Computed values

With r²SCAN+rVV10 with PBEsol's Born charges and ε∞, we obtain for BaTiO₃ perovskite ((111) film at +2% biaxial strain, space group Cm, pseudocubic axes a ≤ b ≤ c, single domain at 0 K and fixed strain) (remark: this method missed its lab check; the cell is polar, so this may be a frozen ferroelectric's response) a cross-plane relative permittivity εr from the D–E chord between ±1 MV/cm of 34.5, a change in out-of-plane polarization from 0 to 1 MV/cm, for the stiffer sign of the field of 2.94 μC/cm² and a stored energy density U (E = 1 MV/cm, out of plane, stiffer polarity) of 1.47 J/cm³.
With r²SCAN+rVV10, we obtain for methanesulfonic acid adsorbed on W (110), bare (surface cell area 1.13 nm²) (remark: a lower, reacted state exists) a change in surface dipole moment per simulation cell upon adsorption (positive when its positive end faces outward) of 0.18 e Å, a ΔΦ of -0.29 eV, a ΔZPE for adsorption of -0.05 eV and an adsorption entropy ΔS_ads at 250 °C and 1 bar, harmonic approximation of -174 J/(mol K).
Calculations on the reaction Mo(C6H6)2 → C12H11Mo* + H* (by C-H scission) on Cu₂O(100) with 5.6 bridging OH/nm² (model of native copper oxide) (1.43 nm² supercell, gas pressure 10 Pa) with transition-state theory on r²SCAN+rVV10 (remark: this method missed its lab check on sticking probabilities; a by-product's leaving isn't counted; a lower path may exist; a structure isn't fully relaxed; the product can fall back, so it assumes a further step that takes 1 s) yield a log10 of the site-normalised net rate (s⁻¹) at 150 °C, parallel reactions not considered of -6.8, a log10 of the site-normalised net rate (s⁻¹) at 250 °C, parallel reactions not considered of -5.4, a log10 of the site-normalised net rate (s⁻¹) at 350 °C, parallel reactions not considered of -4.6 and a log10 of the site-normalised net rate (s⁻¹) at 450 °C, parallel reactions not considered of -5.2.
With B3LYP-D4/C-PCM, we obtain for the second transition state in the aqueous cleavage of the Ta-O bond of TaO(OH)2-OTaO(OH)2 (a cluster model of Ta2O5) by H2O2 (keeping its O-O bond) (3 further explicit waters, etchant at 1 mol/L, a path on which the metal first binds the new group; at this point: H transfer) a tantalum–oxygen separation along the bond to the leaving group of 1.911 Å and an imaginary frequency magnitude of 593 1/cm.
With r²SCAN+rVV10, we obtain for TiO₂ (anatase, 16 f.u.) with Ga on 1 of the Ti sites and 1 H in interstitial positions (lowest-energy config. found, stress σ = 0, s.g. P1) (remark: not checked against measurements) an effective coordination number of Ga of 5.9, a maximum displacement of gallium atoms from their ideal sites of 0.04 Å, a maximum displacement of oxygen atoms from their ideal sites of 0.35 Å, an average H bond length of 0.977 Å, a shortest H–X bond (X = any bonded atom) of 0.977 Å and an effective coordination number of H of 1.
Calculations on the reaction [TaO(OH)₄(H₂O)]⁻ + H₄SiO₄ ⇌ [TaO(H₃SiO₄)(OH)₃(H₂O)]⁻ + H₂O in aqueous solution (ligand, in any protonation state: silicate) with r²SCAN-D4/SMD//B3LYP-D4 with no outer waters (remark: not checked against measurements, and ωB97M-V/SMD's mean absolute error on binding constants is 8.1 log units) yield a log Keq at 25 °C of 5.0.
With r²SCAN+rVV10, we obtain for one W atom on free-standing monolayer h-BN with a single B vacancy (at the transition state for passing through) a deformation energy of the sheet of 1.19 eV.
Calculations on the reaction Si-H* + AlCl3 → Si-AlCl2* + HCl (ligand exchange on a hydrogen-ended surface) on Si(100)-(2×1) with H-Si-Si-H surface dimers (1.18 nm² supercell) with transition-state theory on r²SCAN+rVV10 (remark: not checked against measurements; the products lie above the transition state) yield a log₁₀ of the rate of crossing the barrier from the gas, per free site, in s⁻¹, at p = 1 Torr and T = 100 °C of -8.6, a log₁₀ of the rate of crossing the barrier from the gas, per free site, in s⁻¹, at p = 1 Torr and T = 200 °C of -6.4, a log₁₀ of the rate of crossing the barrier from the gas, per free site, in s⁻¹, at p = 1 Torr and T = 300 °C of -4.9, a log₁₀ of the rate of crossing the barrier from the gas, per free site, in s⁻¹, at p = 1 Torr and T = 400 °C of -3.8, a log₁₀ of the first-order rate constant for reaction from the adsorbed state, in s⁻¹, at 100 °C of -6.3 and a log₁₀ of the first-order rate constant for reaction from the adsorbed state, in s⁻¹, at 200 °C of -2.2.